DFT results

| Compound | Space group | Theory | Result |
|---|---|---|---|
| Tl3U2NpS6 | C2/m | r2SCAN+rVV10 | magnetization M 0.0 μB/atom |
| LiMgBrCl<sub>2</sub> | P2<sub>1</sub>/m | r2SCAN+rVV10 shifted to the HSE06 gap | zero-frequency electronic refractive index 1.75; high-frequency dielectric constant ε<sub>∞</sub> 3.05; index of refraction at 589 nm 1.77; double refraction at long wavelengths 0.025; birefringence at 589 nm 0.028; constringence 45 |
| NaAgInCl<sub>6</sub> | P312 | r2SCAN+rVV10 | In–Cl nearest-neighbor distance 2.53 Å; Ag–Cl nearest-neighbor distance 2.59 Å; Na–Cl nearest-neighbor distance 2.78 Å |
| FeTh<sub>2</sub>Se<sub>5</sub> | C2/c | r2SCAN shifted to the HSE06 gap | zero-frequency electronic refractive index 2.92; high-frequency dielectric constant ε<sub>∞</sub> 8.50; index of refraction at 589 nm 3.35; double refraction at long wavelengths 0.111; birefringence at 589 nm 0.252; absorption threshold for vertical transitions at α = 1 μm⁻¹ 2.08 eV |